Relaxed structures from a DFT study of the Al vacancy at the Al core of the 30° Shockley partial in AlAs (F-43m)

They can include metastable forms and reference structures, such as a clean host or a free molecule. Learned potentials proposed many of the starting structures, and made any amorphous part.

The defect in the dipole's cell (Al287As288, net moment 1 μB), relaxed in r2SCAN:
575
Lattice="21.4726 -19.6914 0.9582 20.3661 19.6914 -0.876 0 0 16.0645" pbc="T T T"
As 12.51 9.421 -0.373
Al 28.771 10.227 -0.307
Al 14.839 10.258 -0.274
As 14.851 12.733 -0.282
As 17.22 6.146 -0.198
As 24.191 6.128 -0.151
Al 26.503 6.945 -0.204
Al 19.546 6.953 -0.16
As 19.513 9.412 -0.19
As 26.465 9.402 -0.223
Al 21.835 10.222 -0.18
As 21.831 12.682 -0.161
Al 17.189 13.535 -0.194
Al 24.147 13.494 -0.185
As 21.951 2.854 -0.062
Al 17.293 3.69 -0.122
Al 24.263 3.669 -0.078
As 17.24 16.001 -0.142
As 24.166 15.954 -0.12
Al 19.58 16.817 -0.09
Al 15.246 0.418 0.049
As 12.998 -0.46 0.129
As 19.77 -0.414 0.068
As 26.723 -0.423 0.102
Al 22.083 0.399 0.065
As 17.592 -3.687 0.205
As 24.576 -3.699 0.222
Al 19.905 -2.87 0.178
Al 13.016 -2.924 0.279
Al 26.899 -2.873 0.252
As 29.331 -6.962 0.396
As 31.658 -3.609 0.391
Al 10.743 -6.31 0.46
Al 31.654 -6.086 0.486
As 10.778 -3.898 0.465
As 8.401 -7.02 0.591
Al 6.1 -2.908 0.7
Al 34.003 -2.822 0.747
As 6.146 -0.433 0.839
Al 3.905 0.44 0.934
As 34.192 -0.356 1.036
As 41.189 -0.406 0.991
Al 38.861 0.427 0.991
As 4.236 2.883 1.189
Al 6.596 3.683 1.264
Al 34.541 3.762 1.43
As 6.652 6.143 1.37
As 34.579 6.208 1.492
Al 8.998 6.931 1.556
Al 11.342 10.261 1.614
As 11.443 2.819 1.666
As 32.224 3.05 1.667
As 13.708 6.141 1.714
Al 29.956 6.999 1.672
As 16.014 9.431 1.748
As 29.939 9.447 1.687
As 9.596 -0.616 1.751
Al 13.768 3.682 1.792
As 27.664 6.139 1.803
Al 16.038 6.966 1.79
As 22.994 9.402 1.828
Al 18.344 10.241 1.807
Al 25.31 10.213 1.793
As 18.35 12.705 1.818
As 25.297 12.671 1.81
Al 20.678 13.516 1.848
As 18.467 2.864 1.912
As 25.426 2.856 1.942
Al 20.788 3.675 1.935
Al 27.73 3.677 1.856
As 20.713 6.133 1.859
Al 23.033 6.943 1.856
As 20.723 15.979 1.912
Al 23.047 16.804 1.908
Al 21.058 -15.989 2.131
As 16.317 -0.412 2.113
As 23.255 -0.424 2.089
As 30.084 -0.435 2.089
Al 11.787 0.403 2.055
Al 18.625 0.411 2.079
Al 25.557 0.401 2.08
Al 32.221 0.672 2.063
As 18.735 -16.814 2.151
As 21.135 -13.528 2.227
Al 23.459 -12.71 2.244
As 21.078 -3.692 2.196
Al 16.442 -2.87 2.216
Al 23.397 -2.879 2.209
Al 16.522 -12.686 2.285
As 16.528 -10.231 2.321
As 23.486 -10.249 2.28
Al 18.841 -9.419 2.278
Al 25.814 -9.435 2.328
As 18.82 -6.962 2.268
As 25.807 -6.974 2.308
Al 14.18 -6.165 2.347
Al 21.136 -6.148 2.256
As 14.141 -3.705 2.308
As 28.097 -3.693 2.301
Al 28.136 -6.153 2.38
Al 9.563 -3.019 2.391
Al 30.43 -2.86 2.356
As 30.492 -10.283 2.474
Al 11.892 -9.452 2.46
As 11.879 -7.003 2.493
As 32.83 -6.953 2.519
Al 7.242 -6.217 2.612
Al 35.169 -6.15 2.69
As 7.253 -3.763 2.66
As 35.218 -3.683 2.739
Al 7.496 0.412 2.726
Al 37.573 -2.881 2.845
As 2.807 -0.42 2.936
As 37.789 -0.423 3.024
Al 0.505 0.422 2.964
Al 35.512 0.426 3.035
As 7.819 2.821 3.258
As 35.669 2.88 3.397
Al 33.434 6.997 3.528
Al 10.189 3.59 3.606
As 10.181 6.073 3.594
As 12.509 9.416 3.645
Al 31.116 3.827 3.712
As 31.106 6.254 3.686
Al 12.51 6.94 3.7
Al 14.842 10.239 3.75
Al 28.786 10.226 3.716
As 14.949 2.859 3.841
As 17.212 6.14 3.816
Al 26.513 6.949 3.817
As 19.51 9.415 3.82
As 26.474 9.407 3.795
Al 21.834 10.228 3.834
As 14.86 12.707 3.753
As 21.837 12.692 3.849
Al 17.194 13.516 3.833
Al 24.158 13.508 3.828
As 28.873 2.868 3.887
Al 17.281 3.68 3.897
Al 24.276 3.672 3.946
As 24.201 6.131 3.869
Al 19.54 6.953 3.854
As 17.247 15.979 3.899
As 24.208 15.975 3.889
Al 19.58 16.805 3.935
As 21.964 2.858 3.958
As 22.208 -16.812 4.133
As 19.813 -0.415 4.087
As 26.694 -0.431 4.127
Al 15.091 0.41 4.087
Al 22.118 0.403 4.093
Al 28.976 0.406 4.101
Al 17.607 -15.981 4.183
Al 24.543 -15.986 4.157
Al 19.982 -12.701 4.245
As 17.611 -3.693 4.221
As 24.578 -3.699 4.239
Al 19.919 -2.872 4.197
As 12.751 -0.428 4.192
As 17.667 -13.52 4.277
As 24.621 -13.526 4.254
Al 26.955 -12.713 4.326
As 19.999 -10.24 4.283
As 26.99 -10.248 4.349
Al 15.374 -9.427 4.343
Al 22.32 -9.426 4.285
As 15.353 -6.973 4.339
As 22.305 -6.966 4.272
Al 24.63 -6.156 4.303
Al 17.662 -6.15 4.279
Al 12.957 -2.884 4.3
Al 26.903 -2.882 4.283
As 13.068 -10.253 4.436
As 29.337 -6.958 4.412
As 31.693 -3.617 4.418
Al 29.326 -9.433 4.458
Al 10.688 -6.154 4.486
Al 31.669 -6.105 4.503
As 10.644 -3.661 4.496
As 8.396 -7.007 4.611
Al 6.167 -2.904 4.709
Al 34.066 -2.875 4.759
As 6.421 -0.436 4.801
Al 4.076 0.412 4.91
As 41.201 -0.421 5.041
As 34.388 -0.43 5.059
Al 38.911 0.426 5.077
Al 32.234 0.665 5.065
As 4.26 2.868 5.19
Al 6.609 3.673 5.26
Al 34.584 3.762 5.446
As 6.66 6.137 5.373
As 34.593 6.205 5.517
Al 9.001 6.932 5.566
Al 11.343 10.262 5.632
As 11.398 2.788 5.707
As 32.285 3.004 5.687
As 13.695 6.121 5.735
Al 29.971 6.976 5.738
As 29.945 9.428 5.716
Al 13.743 3.655 5.818
As 27.67 6.139 5.828
Al 16.03 6.949 5.809
As 16.014 9.412 5.769
As 22.989 9.404 5.842
Al 18.344 10.228 5.825
Al 25.306 10.21 5.808
As 18.358 12.689 5.839
As 25.288 12.667 5.828
As 18.47 2.866 5.923
Al 20.79 3.678 5.949
Al 27.737 3.681 5.902
As 20.711 6.136 5.872
Al 23.031 6.945 5.871
Al 20.683 13.509 5.864
As 20.735 15.972 5.927
Al 23.057 16.806 5.913
As 25.438 2.852 5.97
As 16.334 -0.419 6.067
As 23.282 -0.419 6.129
As 30.271 -0.379 6.097
Al 18.634 0.412 6.064
Al 25.596 0.399 6.146
As 18.742 -16.808 6.179
Al 21.062 -15.981 6.153
As 21.137 -13.521 6.245
As 21.086 -3.687 6.219
Al 16.441 -2.875 6.216
Al 23.406 -2.875 6.233
Al 16.535 -12.684 6.306
Al 23.459 -12.699 6.261
As 16.532 -10.229 6.345
As 23.49 -10.239 6.296
Al 18.846 -9.417 6.299
Al 25.819 -9.425 6.347
As 18.823 -6.959 6.291
As 25.818 -6.963 6.324
Al 14.184 -6.173 6.347
Al 21.14 -6.145 6.277
As 14.141 -3.715 6.285
As 28.126 -3.676 6.319
Al 11.658 0.389 6.272
Al 11.895 -9.463 6.448
As 11.882 -7.015 6.44
Al 28.15 -6.142 6.399
Al 30.46 -2.831 6.372
As 30.493 -10.282 6.489
As 32.831 -6.951 6.544
Al 7.233 -6.225 6.638
Al 9.532 -3.014 6.627
Al 35.174 -6.16 6.718
As 7.226 -3.776 6.711
As 35.226 -3.694 6.782
Al 37.575 -2.876 6.876
As 2.865 -0.417 6.89
Al 7.359 0.436 6.946
Al 0.569 0.424 6.951
As 37.754 -0.412 7.072
Al 35.467 0.475 7.136
As 9.536 -0.607 7.247
As 7.777 2.855 7.293
As 35.667 2.911 7.444
Al 10.163 3.607 7.635
As 10.171 6.085 7.612
Al 33.438 6.993 7.56
As 31.146 6.141 7.72
Al 12.506 6.942 7.716
As 12.509 9.416 7.662
Al 28.772 10.221 7.73
Al 31.18 3.672 7.804
As 17.217 6.147 7.834
Al 26.504 6.941 7.84
As 19.509 9.414 7.842
As 26.465 9.398 7.809
Al 14.845 10.233 7.768
As 14.866 12.697 7.775
Al 17.2 13.511 7.848
Al 24.143 13.497 7.847
As 14.97 2.861 7.854
As 28.892 2.874 7.927
Al 17.291 3.691 7.91
As 24.191 6.128 7.883
Al 19.543 6.955 7.871
Al 21.831 10.224 7.852
As 21.827 12.684 7.871
As 17.265 15.971 7.913
As 24.162 15.957 7.913
As 21.958 2.856 7.972
Al 24.272 3.67 7.967
Al 19.599 16.807 7.952
As 22.227 -16.809 8.144
As 19.781 -0.411 8.105
Al 15.241 0.418 8.081
Al 22.099 0.4 8.112
Al 17.615 -15.977 8.215
Al 24.558 -15.985 8.162
As 17.594 -3.686 8.237
Al 19.907 -2.868 8.212
As 12.994 -0.461 8.16
As 26.843 -0.41 8.154
Al 29.169 0.447 8.161
As 17.674 -13.517 8.301
As 24.628 -13.525 8.262
Al 19.988 -12.698 8.265
Al 26.963 -12.719 8.336
As 20.006 -10.237 8.301
Al 22.326 -9.42 8.303
As 22.316 -6.96 8.289
Al 17.652 -6.146 8.296
Al 24.641 -6.144 8.32
As 24.6 -3.684 8.254
Al 13.014 -2.925 8.311
Al 26.931 -2.868 8.306
As 26.994 -10.252 8.364
Al 15.364 -9.425 8.363
As 15.338 -6.966 8.358
As 29.339 -6.955 8.431
As 31.689 -3.596 8.449
As 13.051 -10.24 8.456
Al 29.328 -9.432 8.475
Al 10.741 -6.311 8.492
Al 31.666 -6.085 8.524
As 10.775 -3.898 8.496
As 8.4 -7.025 8.622
Al 6.096 -2.905 8.731
Al 34.068 -2.848 8.795
As 6.142 -0.431 8.871
As 41.277 -0.421 9.04
Al 3.901 0.442 8.967
As 34.317 -0.405 9.094
Al 38.981 0.423 9.071
As 4.232 2.884 9.219
Al 6.593 3.683 9.295
As 6.651 6.143 9.402
Al 34.586 3.744 9.532
As 34.596 6.196 9.545
Al 8.997 6.931 9.588
Al 11.34 10.264 9.647
As 11.441 2.818 9.698
As 13.706 6.14 9.748
Al 29.971 6.977 9.726
As 29.944 9.43 9.715
As 9.592 -0.616 9.781
As 32.317 2.924 9.846
Al 13.765 3.681 9.824
As 27.671 6.135 9.839
Al 16.037 6.961 9.828
As 16.015 9.423 9.794
Al 18.345 10.234 9.846
Al 25.307 10.215 9.823
As 25.295 12.672 9.839
As 18.464 2.865 9.941
As 20.709 6.135 9.889
Al 23.029 6.946 9.888
As 22.991 9.404 9.858
As 18.354 12.696 9.865
Al 20.679 13.511 9.887
Al 23.05 16.803 9.947
As 25.441 2.851 9.979
Al 20.785 3.678 9.964
Al 27.746 3.674 9.954
As 20.728 15.973 9.959
As 16.313 -0.412 10.143
As 23.305 -0.416 10.121
Al 11.783 0.403 10.086
Al 18.62 0.411 10.107
Al 25.63 0.397 10.14
As 18.762 -16.811 10.2
Al 21.076 -15.983 10.169
As 21.089 -3.685 10.226
Al 16.44 -2.87 10.247
Al 23.41 -2.871 10.243
As 21.145 -13.523 10.262
Al 16.533 -12.686 10.328
Al 23.467 -12.704 10.277
As 23.493 -10.243 10.312
Al 18.846 -9.416 10.312
As 18.825 -6.958 10.3
As 25.817 -6.964 10.341
Al 21.143 -6.143 10.288
As 14.14 -3.705 10.338
As 28.121 -3.676 10.344
As 30.3 -0.38 10.263
As 16.533 -10.231 10.357
Al 25.82 -9.427 10.362
Al 14.179 -6.166 10.379
Al 28.147 -6.138 10.418
Al 9.56 -3.018 10.421
Al 30.456 -2.836 10.433
As 30.491 -10.284 10.507
Al 11.892 -9.453 10.492
As 11.878 -7.004 10.522
Al 32.552 0.555 10.521
As 32.825 -6.95 10.561
Al 7.238 -6.213 10.641
Al 35.169 -6.162 10.732
As 7.25 -3.76 10.69
As 35.225 -3.708 10.794
Al 7.493 0.413 10.759
Al 37.58 -2.899 10.887
As 2.826 -0.423 10.983
Al 0.53 0.42 11.028
As 37.885 -0.453 11.065
Al 35.622 0.377 11.101
As 7.817 2.822 11.29
As 35.71 2.86 11.483
Al 10.188 3.59 11.638
As 10.18 6.073 11.626
Al 33.427 7.004 11.57
As 31.117 6.221 11.724
Al 12.509 6.941 11.732
As 12.508 9.417 11.678
Al 28.783 10.233 11.737
Al 26.511 6.952 11.848
As 26.472 9.411 11.822
Al 14.839 10.243 11.791
As 14.855 12.711 11.799
As 14.947 2.858 11.873
As 28.904 2.86 11.946
Al 17.28 3.679 11.929
Al 31.184 3.779 11.886
As 17.212 6.138 11.852
As 24.198 6.131 11.895
Al 19.54 6.952 11.889
As 19.512 9.412 11.858
Al 21.835 10.226 11.868
As 21.84 12.689 11.886
Al 17.19 13.517 11.874
Al 24.16 13.507 11.862
As 24.211 15.973 11.927
As 21.959 2.858 11.982
Al 24.272 3.672 11.974
As 17.24 15.977 11.95
Al 19.574 16.804 11.978
As 19.812 -0.415 12.108
Al 15.089 0.41 12.117
Al 22.118 0.403 12.107
As 22.217 -16.812 12.174
Al 17.617 -15.976 12.234
Al 24.548 -15.986 12.193
Al 19.92 -2.871 12.225
As 12.749 -0.428 12.223
As 26.794 -0.408 12.175
As 17.681 -13.515 12.317
As 24.623 -13.526 12.288
Al 19.99 -12.696 12.28
As 20.004 -10.236 12.316
Al 22.324 -9.42 12.317
As 22.31 -6.961 12.304
Al 17.663 -6.148 12.31
Al 24.635 -6.148 12.336
As 17.611 -3.692 12.25
As 24.588 -3.689 12.269
Al 12.957 -2.883 12.331
Al 26.914 -2.861 12.328
Al 29.133 0.399 12.308
Al 26.956 -12.713 12.359
As 26.989 -10.25 12.382
Al 15.374 -9.424 12.376
As 15.354 -6.97 12.37
As 29.331 -6.962 12.447
As 13.068 -10.246 12.465
Al 29.323 -9.432 12.491
Al 10.687 -6.151 12.515
Al 31.652 -6.087 12.541
As 10.643 -3.658 12.526
As 31.658 -3.617 12.486
As 8.394 -7.002 12.635
Al 6.17 -2.903 12.743
Al 33.997 -2.745 12.714
As 6.427 -0.436 12.838
As 33.99 -0.265 12.778
Al 4.083 0.41 12.956
As 41.195 -0.423 13.094
Al 38.898 0.421 13.142
As 4.263 2.867 13.228
Al 6.612 3.673 13.295
As 6.661 6.137 13.407
Al 34.437 3.766 13.476
As 34.591 6.215 13.544
Al 9.002 6.934 13.598
As 32.283 2.738 13.729
As 11.399 2.789 13.739
Al 29.962 7.003 13.742
As 29.939 9.451 13.735
Al 11.342 10.27 13.663
As 13.695 6.122 13.767
Al 16.03 6.951 13.844
As 16.014 9.415 13.806
Al 25.308 10.21 13.839
Al 13.744 3.656 13.85
Al 27.728 3.681 13.925
As 20.712 6.134 13.904
As 27.665 6.145 13.852
Al 23.032 6.943 13.9
As 22.992 9.402 13.874
Al 18.345 10.229 13.861
As 18.358 12.691 13.876
As 25.292 12.667 13.861
Al 20.683 13.509 13.899
Al 23.057 16.805 13.948
As 18.469 2.864 13.954
As 25.423 2.852 13.991
Al 20.788 3.676 13.976
As 20.735 15.971 13.964
As 16.333 -0.418 14.096
As 23.259 -0.423 14.14
Al 18.633 0.41 14.088
Al 25.568 0.393 14.136
As 18.755 -16.813 14.224
Al 21.067 -15.982 14.195
As 21.081 -3.69 14.248
Al 16.441 -2.874 14.246
As 30.494 -0.291 14.233
As 21.138 -13.523 14.281
Al 16.525 -12.681 14.336
Al 23.459 -12.701 14.295
As 23.487 -10.242 14.329
Al 18.844 -9.415 14.33
As 18.822 -6.958 14.322
Al 21.139 -6.147 14.307
As 14.142 -3.712 14.316
Al 23.399 -2.877 14.258
Al 11.661 0.39 14.306
As 16.532 -10.225 14.376
Al 25.814 -9.43 14.38
As 25.811 -6.97 14.357
Al 14.184 -6.169 14.378
Al 28.139 -6.14 14.43
As 28.113 -3.687 14.353
Al 30.401 -2.703 14.41
As 30.494 -10.281 14.52
Al 11.892 -9.454 14.475
As 11.881 -7.007 14.47
As 32.823 -6.945 14.573
Al 7.235 -6.225 14.668
Al 35.145 -6.093 14.729
As 7.23 -3.777 14.744
Al 9.536 -3.015 14.66
As 35.163 -3.604 14.767
Al 37.521 -2.835 14.89
As 2.857 -0.418 14.931
As 37.549 -0.363 15.049
Al 0.557 0.419 14.997
Al 7.365 0.436 14.982
Al 35.174 0.532 14.969
As 9.541 -0.608 15.283
As 7.78 2.856 15.327
As 35.623 2.923 15.436
Al 31.156 3.73 15.619
As 10.173 6.087 15.644
Al 33.415 7.008 15.565
Al 10.166 3.609 15.668
As 31.113 6.193 15.728
Al 12.508 6.945 15.748
As 14.972 2.861 15.887
As 28.877 2.859 15.926
Al 29.037 0.382 16.005
As 22.23 -16.814 16.183
Al 17.579 -15.985 16.231
Al 24.56 -15.987 16.199
As 17.662 -13.522 16.327
As 24.627 -13.528 16.296
Al 19.976 -12.704 16.295
As 20 -10.243 16.332
Al 22.319 -9.428 16.335
As 22.305 -6.969 16.321
Al 24.629 -6.156 16.35
Al 17.65 -6.145 16.327
Al 26.962 -12.722 16.369
As 26.991 -10.256 16.396
Al 15.361 -9.421 16.391
As 15.337 -6.963 16.39
As 13.047 -10.227 16.484
Al 29.324 -9.435 16.506
